{"compound": "Pt5Sb2", "space_group": "Cmcm", "method": "r2SCAN", "volume [Å³ per atom]": 18.1}
{"compound": "CeYPdSe3", "space_group": "Cmcm", "method": "r2SCAN", "volume [Å³ per atom]": 23.4}
{"compound": "ZnHf2N", "space_group": "P63/mmc", "method": "r2SCAN", "volume [Å³ per atom]": 15.5}
{"compound": "Rh6YCaB4", "space_group": "Pmmm", "method": "r2SCAN", "volume [Å³ per atom]": 13.0}
{"compound": "Ti2HfGe", "space_group": "Cmcm", "method": "r2SCAN", "volume [Å³ per atom]": 17.7}
{"compound": "RuNiCoW", "space_group": "Pmmm", "method": "r2SCAN", "volume [Å³ per atom]": 12.5}
{"compound": "NbLi6CsO6", "space_group": "R-3m", "method": "r2SCAN", "volume [Å³ per atom]": 10.5}
{"compound": "Zr5CuIn3", "space_group": "P-62m", "method": "r2SCAN", "volume [Å³ per atom]": 21.5}